First-principles data

WC predicts that Rh$_\text{Co}$ (site 2 of 3) in orthorhombic La$_{2}$Co$_{5}$B$_{4}$ (Fmmm) (1 in every 15 substituted) has a density of states within about 0.4 eV of the Fermi level of 0.486 states/eV per atom.

PBEsol gives Cd$_\text{In}$ (11-fold site) in hexagonal Sc$_{3}$Ni$_{2}$In$_{4}$ (P$\bar{6}$) (1 in every 12 substituted) a density of states within about 0.4 eV of the Fermi level of 0.453 states/eV per atom.